First-principles data

Compound; System; Theory; Remark; Integrated s spin density within the atom's PAW sphere [electrons]; α minus β p-electron population in the atom's PAW sphere [electrons]
InGaZnO4 with an amorphous structure; "O atom (neighbours Ga at 1.84 Å (which has 3 O), Ga at 1.84 Å (4 O), In at 2.27 Å (5 O); 2.92 Å from the defect) at an O vacancy (charge +1; the missing O was bonded to 1 In, 2 Ga and 1 Zn; nearest metals Ga at 2.0 Å, In at 2.4 Å, Ga at 2.5 Å, Ga at 2.8 Å and Zn at 2.9 Å)"; LAK on r2SCAN geometries; "a learned potential made the glass; it may ionize in a larger cell; this form is never the stable one in HSE06"; 0.007; 0.051